Q: What does PBEsol+D3 give for Al2AuAgO4 [P-6m2] (uniaxial [0001] strain of +1%)?
A: The ΔE vs. the undeformed cell is 1.627 meV/atom and the uniaxial stress (+ tensile, − compressive) is 4.736 GPa.

Q: What does CHGNet 0.3.0 (machine-learned potential) give for InGaAl2N4 [I-4] (+3% biaxial strain in the (001) plane)?
A: The ΔE vs. the undeformed cell is 9.160 meV/atom and the mean in-plane stress σ∥ (positive = tensile) is 3.669 GPa.

Q: What does DFT-PBEsol give for ordered PbS0.5Se0.5 [C2/m] (-2% equibiaxial strain in (001))?
A: The ΔE vs. the undeformed cell is 7.267 meV/atom and the mean in-plane stress σ∥ (positive = tensile) is -2.142 GPa.

Task: estimate the DFT-PBEsol result for Ga3P2Sb [I-4m2] (+2.4% biaxial strain in the (001) plane).
Answer: ΔE vs. the undeformed cell 8.690 meV/atom and mean in-plane stress σ∥ (positive = tensile) 2.566 GPa

Task: estimate the DFT-HSE06 result for PbSi3CGe3 [Pmm2] (+1.2% biaxial strain in the (100) plane).
Answer: ΔE vs. the undeformed cell 3.632 meV/atom and mean in-plane stress σ∥ (positive = tensile) 2.345 GPa

Q: What does DFT (LDA) give for chalcopyrite SnZnAs2 [I-42d] (+0.5% equibiaxial strain in (001))?
A: The ΔE vs. the undeformed cell is 0.352 meV/atom and the mean in-plane stress σ∥ (positive = tensile) is 0.463 GPa.

Task: estimate the PBEsol+D3 result for ordered InP0.75As0.25 [P3m1] (uniaxial [0001] strain of +1.6%).
Answer: ΔE vs. the undeformed cell 2.356 meV/atom and uniaxial stress (+ tensile, − compressive) 1.806 GPa

Q: What does DFT-r2SCAN give for Al2Ga2ScN5 [R3m] (+1% equibiaxial strain in (0001))?
A: The ΔE vs. the undeformed cell is 2.982 meV/atom and the mean in-plane stress σ∥ (positive = tensile) is 4.058 GPa.